Simulation summary

pseudomorphic Ru on clean cubic TaN(100); DFT-PBEsol (remark: the same calculation in r2SCAN+rVV10 missed its lab check on wetting; depends on the slab's thickness, as the crystal is unstable; a layer relaxed to another structure in this method; includes a change of the substrate itself; a form with a torn or sheared substrate is lower; a soft, vacancy-free slab, unlike the real crystal; the slab's layers can slide, which moves energies by 0.2 eV); energy cost per atom of growing monolayer 2 from strain-free bulk metal: 0.77 eV
pseudomorphic Rh on clean cubic TaN(100); DFT-PBEsol (remark: the same calculation in r2SCAN+rVV10 missed its lab check on wetting; depends on the slab's thickness, as the crystal is unstable; a layer relaxed to another structure in this method; includes a change of the substrate itself; a form with a torn or sheared substrate is lower; a soft, vacancy-free slab, unlike the real crystal; the slab's layers can slide, which moves energies by 0.2 eV); energy cost per atom of growing monolayer 2 from strain-free bulk metal: 0.78 eV
Zn lattice-matched in-plane to an Ag(110) substrate; rev-vdW-DF2 (remark: the same calculation in r2SCAN+rVV10 missed its lab check on wetting; two layers have merged into one denser, buckled layer); energy cost per atom of growing monolayer 2 from strain-free bulk metal: 0.10 eV; energy cost per atom of growing monolayer 3 from strain-free bulk metal: -0.18 eV
Os lattice-matched in-plane to an Pt(110) substrate; RPBE (remark: the same calculation in r2SCAN+rVV10 missed its lab check on wetting; the program warned about an electronic state; includes a change of the substrate itself); energy cost per atom of growing monolayer 2 from strain-free bulk metal: 0.14 eV
pseudomorphic Co on Au(110); r2SCAN+rVV10 (remark: this method missed its lab check on wetting; two layers have merged into one denser, buckled layer; includes a change of the substrate itself; a form with a torn or sheared substrate is lower; the reference is hcp Co, though this method puts fcc lower); energy cost per atom of growing monolayer 2 from strain-free bulk metal: 0.90 eV
Fe lattice-matched in-plane to an Ag(110) substrate; RPBE (remark: the same calculation in r2SCAN+rVV10 missed its lab check on wetting; two layers have merged into one denser, buckled layer); energy cost per atom of growing monolayer 2 from strain-free bulk metal: 0.49 eV; energy cost per atom of growing monolayer 3 from strain-free bulk metal: -0.19 eV
V grown pseudomorphically on clean TiN(111) with Ti termination; rev-vdW-DF2 (remark: the same calculation in r2SCAN+rVV10 missed its lab check on wetting; the slab's magnetism may be an artefact; a layer relaxed to another structure in this method); energy cost per atom of growing monolayer 2 from strain-free bulk metal: -0.13 eV; energy cost per atom of growing monolayer 3 from strain-free bulk metal: 0.41 eV
pseudomorphic Co on Fe(110); RPBE (remark: the same calculation in r2SCAN+rVV10 missed its lab check on wetting; a layer relaxed to another structure in this method); energy cost per atom of growing monolayer 2 from strain-free bulk metal: 0.10 eV; energy cost per atom of growing monolayer 3 from strain-free bulk metal: 0.04 eV